compound & symmetry & observed & theory & result \\
\hline
CdSe & P6$_3$mc, no. 186 & - & Stillinger-Weber (force field) & volume 27.7 Å³ per atom \\
IrSSb & Pca2$_1$, no. 29 & - & DFT-PBEsol & energy of formation -0.54 eV per atom \\
Ge$_6$WZr$_2$ & C222, no. 21 & - & DFT-PBEsol & longest distance from Ge to its first shell of neighbours 2.956 Å \\
As & Pm$\bar{3}$m, no. 221 & As (R-3m): Young's modulus 39 GPa & PBE+D3(BJ) & density of states within about 0.2 eV of the Fermi level 0.418 states/eV per atom; mean Fermi velocity 16.00 10⁵ m/s; shear modulus (Hill average) 42.38 GPa; Young's modulus (Hill average) 109.2 GPa; energy relative to the Cmce structure 28.80 meV/atom; Poisson's ratio (Hill average) 0.289 \\